{"compound": "SiC₃", "space_group": "R3m, No. 160", "system": "(0001) in-plane biaxial strain of +1.5%, no out-of-plane cell relaxation", "method": "mBJ", "calculated direct band gap [eV]": 3.908}